Q: What does HSE give for YAg2Ga2 (I4/mmm) (on the lattice of YAg2Al2)?
A: The near-Fermi-level density of states (DOS, window half-width ≈ 0.2 eV) is 0.355 states/eV per atom.

Task: estimate the rev-vdW-DF2 result for rhombohedral P ((0001)-plane biaxial strain: -1%).
Answer: near-Fermi-level density of states (DOS, window half-width ≈ 0.2 eV) 0.168 states/eV per atom, ⟨v_F⟩ 6.456 10⁵ m/s, energy relative to the unstrained structure 1.907 meV per atom and mean in-plane stress (negative in compression) -1.774 GPa

Q: What does HSEsol give for TiRh (P4/mmm) ((001)-plane biaxial strain: -1%)?
A: The near-Fermi-level density of states (DOS, window half-width ≈ 0.2 eV) is 0.734 states/eV per atom and the ⟨v_F⟩ is 5.755 10⁵ m/s.

Task: estimate the GGA-PBEsol result for HfRh (P4/mmm) (lattice parameters set to NbRh values).
Answer: near-Fermi-level density of states (DOS, window half-width ≈ 0.2 eV) 0.846 states/eV per atom and ⟨v_F⟩ 6.146 10⁵ m/s

Q: What does MS0 give for ordered MgSnS1.5Se0.5 (R-3m)?
A: The near-Fermi-level density of states (DOS, window half-width ≈ 0.2 eV) is 0.047 states/eV per atom.

Q: What does GGA-PBEsol give for Y4CNS2 (P2/m) ((001)-plane biaxial strain: +1.6%)?
A: The near-Fermi-level density of states (DOS, window half-width ≈ 0.2 eV) is 0.209 states/eV per atom, the energy relative to the unstrained structure is 6.771 meV per atom and the mean in-plane stress (negative in compression) is 3.758 GPa.

Task: estimate the TM result for MnCu4ZnInGa (P4/mmm).
Answer: near-Fermi-level density of states (DOS, window half-width ≈ 0.2 eV) 0.354 states/eV per atom, spin polarization near E_F -21.87 % and maximum site-projected spin moment 3.426 μB

Q: What does TM give for CrPt4Ni3 (I4/mmm) (-1.2% uniaxial deformation along [001])?
A: The near-Fermi-level density of states (DOS, window half-width ≈ 0.2 eV) is 1.139 states/eV per atom, the spin polarization near E_F is -15.01 % and the maximum site-projected spin moment is 2.297 μB.